Computed values

According to SevenNet-0 (machine-learned potential), Rb4KH5 [R-3m] has an elastic constant C44 of 7.39 GPa, a Poisson's ratio (Voigt–Reuss–Hill average) of 0.299, a longitudinal wave velocity of the polycrystalline aggregate of 3.176 km s⁻¹, a transverse sound velocity vt of the polycrystalline aggregate of 1.701 km s⁻¹ and a Debye temperature from elastic constants of 188.2 K.

According to PET-OMat-S (machine-learned potential), YAuBi2 [P4/nmm] has an elastic constant C44 of 19.57 GPa, a Poisson's ratio (Voigt–Reuss–Hill average) of 0.383, a longitudinal wave velocity of the polycrystalline aggregate of 2.731 km s⁻¹, a transverse sound velocity vt of the polycrystalline aggregate of 1.191 km s⁻¹ and a Debye temperature from elastic constants of 134.1 K.

According to EAM (force field), Co2Pt3Ni2 [R3m] has an elastic constant C44 of 59.52 GPa and a Poisson's ratio (Voigt–Reuss–Hill average) of 0.361.

According to hybrid DFT (HSE06), AlSiO3 [P-31m] has an elastic constant C44 of 65.06 GPa, a Poisson's ratio (Voigt–Reuss–Hill average) of 0.256, a longitudinal wave velocity of the polycrystalline aggregate of 9.659 km s⁻¹, a transverse sound velocity vt of the polycrystalline aggregate of 5.529 km s⁻¹ and a Debye temperature from elastic constants of 829.3 K.

At the EAM (force field) level, Co3Pt4Cu [P4/mmm] shows an elastic constant C44 of 93.42 GPa, a Poisson's ratio (Voigt–Reuss–Hill average) of 0.371, a longitudinal wave velocity of the polycrystalline aggregate of 4.331 km s⁻¹, a transverse sound velocity vt of the polycrystalline aggregate of 1.959 km s⁻¹ and a Debye temperature from elastic constants of 280.6 K.

At the SevenNet-l3i5 (machine-learned potential) level, Fe2CoPt7Ni4 [P4mm] shows an elastic constant C44 of 110.2 GPa and a Poisson's ratio (Voigt–Reuss–Hill average) of 0.308.

At the PET-OMat-S (machine-learned potential) level, ZrPt6Ag [P4/mmm] shows an elastic constant C44 of 98.69 GPa and a Poisson's ratio (Voigt–Reuss–Hill average) of 0.341.

At the PET-OMat-S (machine-learned potential) level, FePt2Ni [I-4m2] shows an elastic constant C44 of 120.0 GPa, a Poisson's ratio (Voigt–Reuss–Hill average) of 0.304, a longitudinal wave velocity of the polycrystalline aggregate of 4.548 km s⁻¹, a transverse sound velocity vt of the polycrystalline aggregate of 2.416 km s⁻¹ and a Debye temperature from elastic constants of 339.8 K.

According to hybrid DFT (HSE06), KCuH2 [I-42d] has an elastic constant C44 of 21.88 GPa, a Poisson's ratio (Voigt–Reuss–Hill average) of 0.276, a longitudinal wave velocity of the polycrystalline aggregate of 4.296 km s⁻¹, a transverse sound velocity vt of the polycrystalline aggregate of 2.390 km s⁻¹ and a Debye temperature from elastic constants of 330.1 K.

According to DFT (PBEsol), Ba3Sr3Sn2O2 [R-3m] has an elastic constant C44 of 32.35 GPa, a Poisson's ratio (Voigt–Reuss–Hill average) of 0.203, a longitudinal wave velocity of the polycrystalline aggregate of 4.066 km s⁻¹, a transverse sound velocity vt of the polycrystalline aggregate of 2.483 km s⁻¹ and a Debye temperature from elastic constants of 265.4 K.

At the SevenNet-0 (machine-learned potential) level, NiAu2Zn3 [P4/mmm] (remark: doubtful: it relaxed to a cell whose proportions differ from the given one's by over 8%) shows an elastic constant C44 of 4.20 GPa and a Poisson's ratio (Voigt–Reuss–Hill average) of 0.475.

According to PET-OMAD-S (machine-learned potential), AgSn4Se5 [I4/m] has an elastic constant C44 of 10.15 GPa, a Poisson's ratio (Voigt–Reuss–Hill average) of 0.348, a longitudinal wave velocity of the polycrystalline aggregate of 3.460 km s⁻¹, a transverse sound velocity vt of the polycrystalline aggregate of 1.672 km s⁻¹ and a Debye temperature from elastic constants of 192.4 K.

At the HSE06+D3 level, Na2TeI6 [R-3] shows an elastic constant C44 of 2.98 GPa and a Poisson's ratio (Voigt–Reuss–Hill average) of 0.251.

According to MACE-MPA-0 (machine-learned potential), BaMn2PAs [I4mm] has an elastic constant C44 of 51.85 GPa, a Poisson's ratio (Voigt–Reuss–Hill average) of 0.261, a longitudinal wave velocity of the polycrystalline aggregate of 4.837 km s⁻¹, a transverse sound velocity vt of the polycrystalline aggregate of 2.752 km s⁻¹ and a Debye temperature from elastic constants of 338.4 K.

At the PET-OMat-S (machine-learned potential) level, Mn3B2 [P4/mbm] shows an elastic constant C44 of 194.7 GPa, a Poisson's ratio (Voigt–Reuss–Hill average) of 0.219, a longitudinal wave velocity of the polycrystalline aggregate of 7.894 km s⁻¹, a transverse sound velocity vt of the polycrystalline aggregate of 4.734 km s⁻¹ and a Debye temperature from elastic constants of 753.3 K.

According to SevenNet-0 (machine-learned potential), MoNi2Cu [P4/mmm] (remark: doubtful: it relaxed to a cell whose proportions differ from the given one's by over 8%) has an elastic constant C44 of 128.6 GPa, a Poisson's ratio (Voigt–Reuss–Hill average) of 0.370, a longitudinal wave velocity of the polycrystalline aggregate of 6.159 km s⁻¹, a transverse sound velocity vt of the polycrystalline aggregate of 2.800 km s⁻¹ and a Debye temperature from elastic constants of 406.6 K.